First-principles data

MgNi2F6 in No. 162 by r²SCAN+U → √⟨u²⟩ per Cartesian component for Mg at 298 K 0.076 Å, √⟨u²⟩ per Cartesian component for Ni at 298 K 0.074 Å, √⟨u²⟩ per Cartesian component for F at 298 K 0.090 Å